DFT results

## AlN(10-10) (clean surface), Cl atom (bonded to 2 Al of the surface) of the adsorbed product of the step TiCl4 → TiCl3* + Cl*, at a coverage of 1.08/nm²
r2SCAN+rVV10 results
remark: the product may have lower forms
shortest bond length Cl-Al (to the surface): 2.33 Å
longest bond length Cl-Al (to the surface): 2.49 Å
height above the adsorbate-free surface's top heavy atom: 1.9 Å